DFT results

| formula | symmetry | system | functional | result |
|---|---|---|---|---|
| LaSb₃O₉ | No. 63 | O self-interstitial (Oᵢ) | r2SCAN with HSE06 band edges | unpaired-electron count n_unp at a net charge of +2 0.00; unpaired-electron count n_unp at a net charge of +1 1; unpaired-electron count n_unp at a net charge of 0 0.00; unpaired-electron count n_unp at a net charge of -2 0.00 |
| TiGeO₄ | No. 14 | Al replacing Ge (AlGe) | r2SCAN with HSE06 band edges | unpaired-electron count n_unp at a net charge of +1 0.00; unpaired-electron count n_unp at a net charge of 0 1; unpaired-electron count n_unp at a net charge of -1 0.00 |